Simulation summary

At the HSE06 level, an Au atom occupying a Si lattice site in 4H-carborundum (4H polytype, charge -2, spin 1/2, on the hexagonal site of Si, about Cs symmetry, nucleus: Si with 4 C at 1.84 to 1.90 Å, 3.07 Å from the atom with the most spin, mean of 2 alike) (remark: rough, as it's sensitive to the k-mesh; the isotropic part lacks core polarization) shows a ²⁹Si A-tensor principal component of least magnitude of 17.4 MHz, a middle principal silicon-29 HFC value by magnitude of 19.0 MHz and a largest-magnitude principal value of the ²⁹Si hyperfine tensor of 19.4 MHz. At the HSE06 level, a substitutional Be impurity in diamond cubic elemental silicon (charge -1, spin 1/2, about Cs symmetry, nucleus: Si with 1 Be at 2.21 Å and 3 Si at 2.35 to 2.38 Å, 3.64 Å from the atom with the most spin, mean of 2 alike) (remark: probably depends on the cell's size; the isotropic part lacks core polarization) shows a ²⁹Si A-tensor principal component of least magnitude of -5.43 MHz, a middle principal silicon-29 HFC value by magnitude of -5.94 MHz and a largest-magnitude principal value of the ²⁹Si hyperfine tensor of -17.9 MHz. At the HSE06 level, Hf on Si's site next to interstitial O in β-Si3N4 in P63/m (charge -1, spin 1/2, about C1 symmetry, nucleus: Si with 4 N at 1.76 to 1.85 Å and 1 O at 1.79 Å, 1.79 Å from the atom with the most spin) (remark: this charge is never the stable one; the isotropic part lacks core polarization) shows a ²⁹Si A-tensor principal component of least magnitude of 25.6 MHz, a middle principal silicon-29 HFC value by magnitude of 28.9 MHz and a largest-magnitude principal value of the ²⁹Si hyperfine tensor of 29.5 MHz.